Simulation summary

monoclinic hafnium oxide, Rh(Hf), M_tot = 1 μ_B at q = -2, M_tot = 0 μ_B at q = -3, metastable state at q = -3
functional: DD-r2SCAN
remark: a lower electronic state was found; one vibration describes it poorly; the host also self-traps holes; such barriers missed their lab check, and real ones can be far lower
activation barrier for capture of a hole at charge -3, Marcus model: 1.45 eV